Computed values

1. C<sub>22</sub>H<sub>12</sub>N<sub>2</sub>O<sub>2</sub>S in P-1, No. 2: DSH computed lowest direct bandgap 2.325 eV
2. CaCs<sub>2</sub>Mn<sub>2</sub>Te<sub>4</sub> in C2/m, No. 12, +2.4% biaxial strain in (010), no Poisson relaxation: r2SCAN computed lowest direct bandgap 2.158 eV
3. MgHg2Pb2Se5 in I-4m2: r2SCAN computed lowest direct bandgap 1.078 eV
4. ZnAl4Sb4S in R3m: DSH computed lowest direct bandgap 1.220 eV